Simulation summary

| Formula | Space group | Theory | Result |
|---|---|---|---|
| Mg2In5Ga2 | P-1 | r2SCAN | In-5s N(E_F) per eV per In atom 0.12; In-5p N(E_F) per eV per In atom 0.34; Ga-4s N(E_F) per eV per Ga atom 0.081; Ga-4p N(E_F) per eV per Ga atom 0.40 |
| hexagonal InNb4C2S | P-6m2, hexagonal | r2SCAN | Nb-4d N(E_F) per eV per Nb atom 0.56; In-5s N(E_F) per eV per In atom 0.042; In-5p N(E_F) per eV per In atom 0.14; C-2p N(E_F) per eV per C atom 0.076; S-3p N(E_F) per eV per S atom 0.089 |